Crystal; Symmetry; Method; Remark; Highest zone-center phonon frequency [cm-1]
B2Al3P4As; #160; r2SCAN; without LO-TO splitting; 713